{"compound": "Ta(NMe2)5 adsorbed on bare rutile SnO2(110)", "system": "adsorbed as the whole molecule, 0.78 per square nanometre", "method": "r2SCAN+rVV10", "remark": "partly dissociated, with a bond stretched by over 18%; the gap nearly closes, so it's sensitive to the cell and method", "shortest N-Sn bond length between adsorbate and surface [Å]": 2.29, "shortest Ta-O bond length between adsorbate and surface [Å]": 2.12, "largest change in d(Ta–N) from the free to the adsorbed molecule [Å]": 0.472, "largest change in d(C–N) from the free to the adsorbed molecule [Å]": 0.037, "largest change in d(C–H) from the free to the adsorbed molecule [Å]": -0.016}